Calculated properties

OH-terminated α-cristobalite SiO2(101) with 4.9 single Si-OH groups per nm², band of the torsion of OH bonded to Si (mixed with the bend of OH bonded to Hf and Zr; one mode per cell) at the reacting site after the step Zr-O-H* + HfCl4 → Zr-O-HfCl3* + HCl (earlier: ZrCl4 binds at O-H and loses Cl as HCl, then H2O replaces the grafted group's Cl with OH, releasing HCl (three times)), cell covering 1.6 square nanometres | rev-vdW-DF2 (remark: not checked against measurements; the product may have lower forms; less sure, as it couples to atoms that were held) | IR intensity per cell with the field normal to the surface 2.5 km/mol